formula & symmetry & method & ΔHf [eV per atom] \\
\hline
Sc2 Si1 Te1 & R-3m & DFT (r2SCAN) & -1.07 \\
Cd2 Se1 Te3 Zn2 & C2 & r2SCAN+rVV10 & -0.58 \\